Within PBEsol, MgCdGeSiO6 [R3, #146] (+3% biaxial strain in the (0001) plane, other dimensions held) is found to have an effective mass of electrons of 0.27 m_0. HfSn3S2Se6 [P3m1, #156] (+1.6% biaxial strain in the (0001) plane, other dimensions held) was studied in PBE+D3(BJ), where its mean nearest-neighbor separation equals 2.686 Å, its shortest Sn nearest-neighbour distance equals 2.636 Å and its distance from tin to the furthest atom in its first coordination sphere equals 2.730 Å. Within PBE, Zr4Cr2C3N3 [P4mm, #99] (spins alternating (100) planes) is found to have a magnetic moment per atom of 0.0 μB/atom. TiSiC2 [P3m1, #156] (+2% biaxial strain in the (0001) plane) was studied in MACE-MPA-0 (machine-learned potential), where its elastic strain energy equals 10.29 meV per atom and its mean in-plane stress (negative in compression) equals 6.680 GPa. Within SevenNet-l3i5 (machine-learned potential), Ta3Nb4VN8 [Cm] is found to have a bulk modulus B of 305 GPa. Al2AsSb [P3m1] was studied in PBE+D4, where its bulk modulus B equals 61 GPa. Within HSEsol, w-aluminium nitride (on the lattice of GaN) is found to have a calculated Eg of 4.8 eV. Experiment gives unstrained AlN (2H, P63mc) a band gap of 6.2 eV (direct). Sr2OF2 [Cmmm, #65] was studied in LAK, where its effective mass of electrons equals 0.55 m_0. Within PET-OMat-S (machine-learned potential), CuNiSeTe [R3m, #160] (at 12 GPa) is found to have an atomic volume of 16 Å³ per atom. Within PET-OMAD-S (machine-learned potential), Pt4Zn3Sn3 [P2/m, #10] is found to have a frequency of the lowest Γ-point optical mode (negative values denote imaginary frequencies) of 43.95 cm^-1. CuNi [P-6m2, #187] (on the lattice of PdNi) was studied in r2SCAN, where its calculated Eg equals 0.0 eV. NaBe2BO3F2 [R32, #155] was studied in SevenNet-l3i5 (machine-learned potential), where its frequency of the lowest Γ-point optical mode (negative values denote imaginary frequencies) equals -73.31 cm^-1.